Ta5CdSe12 [P31m], far pair | HSE06+D3(BJ) | mean density of states in a window of roughly ±0.4 eV centred on EF 0.395 states/eV per atom
Hf5Co2Pt [Fmmm], Au_Pt defect, 1 in 4 | r²SCAN+SOC | mean density of states in a window of roughly ±0.4 eV centred on EF 0.978 states/eV per atom
NiAu2Zn [P4/mmm], Au_Zn^× defect, 32-atom cell | HSE | mean density of states in a window of roughly ±0.4 eV centred on EF 0.262 states/eV per atom
Nb3Cu2Al4 [C2/m] | r²SCAN | mean density of states in a window of roughly ±0.4 eV centred on EF 0.530 states/eV per atom
Mg14MnGa [P-6m2], neutral Mn-on-Mg antisite (next to 12 Mg), 48-atom cell | r²SCAN | mean density of states in a window of roughly ±0.4 eV centred on EF 0.403 states/eV per atom | spin polarisation of the electronic states near the Fermi level -21.76 % | total spin magnetic moment of the cell 16.16 μB | max. atomic spin moment ms 4.392 μB
Be17Hf2 [R-3m], V_Be^× defect (12-fold site), 38-atom cell | HSE12s+SOC | mean density of states in a window of roughly ±0.4 eV centred on EF 0.158 states/eV per atom
Pd3AuSn2Sb6 [R-3], Sb_Sn^× defect, 24-atom cell | r²SCAN | mean density of states in a window of roughly ±0.4 eV centred on EF 0.389 states/eV per atom
Sn3Ge3Si8 [P1], Ge_Si^× defect (site 2 of 8), 42-atom cell | r²SCAN | mean density of states in a window of roughly ±0.4 eV centred on EF 0.040 states/eV per atom
CaAl4 [I4/mmm], Cd_Ca defect, 1 in 9 | BEEF-vdW | mean density of states in a window of roughly ±0.4 eV centred on EF 0.349 states/eV per atom
Ti4Ru5Al [P4/mmm], Hf substituting for Ti (14-fold site), 25% Hf | HSE | mean density of states in a window of roughly ±0.4 eV centred on EF 0.182 states/eV per atom
NbS [P-3m1], Hf_Nb defect, 1 in 18 | r²SCAN | mean density of states in a window of roughly ±0.4 eV centred on EF 0.589 states/eV per atom
W4Cr5 [I4/mmm] | r²SCAN | mean density of states in a window of roughly ±0.4 eV centred on EF 0.633 states/eV per atom
Sc5Te8 [C2/m], neutral Sc vacancy (site 1 of 3), 26-atom cell | GGA-PBEsol | mean density of states in a window of roughly ±0.4 eV centred on EF 0.505 states/eV per atom
Ni2Cu7 [P-62m], Pd_Cu defect (13-fold site), 4.76% Pd | HSE | mean density of states in a window of roughly ±0.4 eV centred on EF 0.330 states/eV per atom
Ba3Pd2Ag7 [C2/m], V_Pd^× defect, 36-atom cell | GGA-PBEsol | mean density of states in a window of roughly ±0.4 eV centred on EF 0.457 states/eV per atom
MgZrPdZn [F-43m] | r²SCAN | mean density of states in a window of roughly ±0.4 eV centred on EF 0.467 states/eV per atom